When Au_Si in 4H-silicon carbide (4H polytype, charge 0, spin 3/2, on the hexagonal site of Si, about C3v symmetry, nucleus: Au with 4 C at 2.12 to 2.13 Å, part of the defect and with the most spin) is calculated with hybrid DFT (HSE06) (remark: transition-metal guests' couplings missed their lab check; the orbital term is left out, and may be large), the ¹⁹⁷Au hyperfine A-tensor eigenvalue closest to zero is -75.9 MHz, the intermediate-magnitude principal value of the ¹⁹⁷Au hyperfine tensor is -75.9 MHz, the A(¹⁹⁷Au) principal value (largest in magnitude) is -76.3 MHz and the core-polarization term of ¹⁹⁷Au A_iso is -18.0 MHz. We ran RPBE//rev-vdW-DF2 on AlCl3 adsorbed on Al-terminated NiAl(100) (remark: the same calculation in rev-vdW-DF2 missed its lab check) and found that its adsorbate binding energy (negative = attractive) is -1.88 eV and its E_form (ref. Al(s), HCl(g), H₂(g)) is -4.77 eV. We ran rev-vdW-DF2//r2SCAN+rVV10 on the removal of one surface atom as GeO(g) on Ge(111) with a full Cl monolayer, one per outermost Ge, plus 21.7 adsorbed O per nm² (1.25 nm² cell) (remark: not checked against measurements; a rebuilt layer, which a real surface needn't reach; an upper bound) and found that its removal energy at the easiest site found, with any ligands taken from the surface is 6.35 eV. We ran RPBE//r2SCAN+rVV10 on the reaction O-GaEt(OH)* + H2O → O-Ga(OH)2* + C2H6 (co-reactant's ligand exchange; following O-H* + GaEt3 → O-GaEt2* + C2H6 and then O-GaEt2* + H2O → O-GaEt(OH)* + C2H6; the grafted Ga is bonded to one O and one OH of the surface) on α-cristobalite SiO₂(101) surface with 4.9 single silanol groups/nm² (1.63 nm² cell) (remark: not checked against measurements; includes a rearrangement of the surface) and found that its reactant Ead (negative for exothermic adsorption) is -0.68 eV. When an O atom (bonded to 2 Ga and 1 Zn; 2.69 Å from the defect) at an O vacancy (charge +2; the missing O was bonded to 1 In, 1 Ga and 1 Zn; nearest metals Ga at 2.4 Å, Zn at 2.6 Å, In at 2.6 Å, Ga at 2.8 Å and Ga at 2.9 Å) in amorphous multicomponent oxide with In, Ga and Zn cations in a mole ratio of 1:4:1 is calculated with HSE06 on r2SCAN geometries (remark: such values missed their lab check; a learned potential made the glass), the C_Q(¹⁷O) is 5.52 MHz. We ran ωB97M-V//ωB97X-D3(BJ) on the gas-phase dissociation Te(NEt2)(OH)⁻ → Te(NEt2)⁻ + OH (remark: not checked against measurements) and found that its dissociation energy at 0 K is 1.66 eV. When N on O's site in α-Ga2O3 [R-3c] (charge +5, N relaxed off the site, like an interstitial beside a vacancy, no free-carrier scattering, 1e20 defects/cm³, 300 K, relaxation-time approximation) is calculated with r2SCAN + T-matrix and Boltzmann transport (remark: this method missed its lab check on dopants that give free carriers; the defect's scattering is probably a little low), the cut-off frequency below which phonon modes account for 50% of the lattice heat conduction is 1.9 THz and the phonon mean-free-path threshold below which 50% of heat conduction occurs is 59 nm. When the reaction CHCHCHCHCCH* → CHCCHCHCHC* + H* on N/Ti-terminated TiN(100) is calculated with harmonic transition-state theory on optB88-vdW//rev-vdW-DF2 (remark: the same calculation in rev-vdW-DF2 missed its lab check on barriers), the log10 k_fwd (s⁻¹) at 200 °C is 1.0, the log10 k_fwd (s⁻¹) at 300 °C is 3.1, the log10 k_fwd (s⁻¹) at 400 °C is 4.5 and the log10 of the reverse rate constant in s⁻¹ at 300 °C, per site at unit coverages is 10.1.